First-principles data

DD-RSH-CAM predicts that the Rh$_\text{Hf}$ defect in HfZrO$_4$ [P$\bar{1}$, no. 2] (an ordered alloy) (remark: this charge state isn't settled) has a r$_{min}$(Rh–O), charge state q = -3 of 1.99 Å, an off-centre displacement of the Rh atom at charge -3 of 0.89 Å, a r$_{min}$(Rh–O), charge state q = -5 of 2.02 Å and an off-centre displacement of the Rh atom at charge -5 of 1.53 Å.